Simulation summary

HSE06 on r2SCAN geometries predicts that the O atom (of those within 4 Å) whose 1s level changes most at interstitial H (charge -1) in glassy InGaZnO4 (remark: such values missed their lab check; a learned potential made the glass; some sites aren't minima in HSE06; some sites include a lasting rearrangement of the glass; most sites probably have a lower form) has an average magnitude of C_Q = e²qQ/h for ¹⁷O across 63 sites of 3.70 MHz, a min abs(C_Q) of ¹⁷O over 63 sites of 1.21 MHz, a highest absolute value of C_Q(¹⁷O) across 63 sites of 6.31 MHz, a variability (1 SD) in the magnitude of the ¹⁷O QCC (C_Q) across 63 sites of 1.39 MHz, a mean magnitude of the ¹⁷O quadrupolar coupling constant C_Q over the 3 sites coordinated by 2 Ga and 1 Zn of 5.38 MHz and a mean magnitude of the ¹⁷O quadrupolar coupling constant C_Q over the 4 sites coordinated by 1 Ga and 2 Zn of 3.86 MHz.